When a 5-atom Nb cluster on the β-Si3N4(10-10) surface with NH2 and NH groups at 4.5 and 4.5 per nm², respectively (minimum-energy configuration found, non-reacted with the surface) is calculated with r²SCAN+rVV10 (remark: this method missed its lab check; may include a change of the surface itself; rests on an intact structure that is metastable against reacting with the surface), the binding energy of one atom to the rest of the adsorbed cluster, relative to an isolated adatom (positive if bound) is 3.76 eV.
We ran rev-vdW-DF2 on a 3-atom Mn cluster on α-cristobalite SiO2(101) with 4.9 F per nm² (lowest form found, unreacted with the surface) (remark: the same calculation in r2SCAN+rVV10 missed its lab check; rests on an intact structure that is metastable against reacting with the surface) and found that its binding energy of one atom to the rest of the adsorbed cluster, relative to an isolated adatom (positive if bound) is 1.71 eV.
We ran r²SCAN+rVV10 on a cluster of 4 Al atoms on a MoTe2 monolayer (minimum-energy configuration found, non-reacted with the surface) (remark: this method missed its lab check; the program warned about an electronic state) and found that its binding energy of one atom to the rest of the adsorbed cluster, relative to an isolated adatom (positive if bound) is 1.46 eV.